Calculated properties

When a neutral Hg vacancy in stannite Cu2HgGeS4 [I-42m] (under +1.5% of biaxial strain in the (001) plane, 32-atom cell) is calculated with GGA-PBEsol, the average displacement of first-nearest-neighbor atoms away from the defect site is -0.174 Å and the maximum atomic displacement in the host lattice is 0.183 Å.